- a-Ga-Zn-O (cation ratio Ga:Zn = 2:1), O atom (bonded to 2 Ga and 1 Zn; 3.35 Å from the defect) at an O vacancy (charge 0; the missing O was bonded to 2 Ga and 1 Zn; nearest metals Zn at 1.6 Å, Ga at 1.7 Å, Ga at 2.4 Å, Ga at 3.1 Å and Ga at 3.2 Å): LAK on r2SCAN geometries (remark: such values missed their lab check; a learned potential made the glass; the sign means little, as η is near 1) ¹⁷O quadrupole coupling C_Q (eQV_zz/h) 4.87 MHz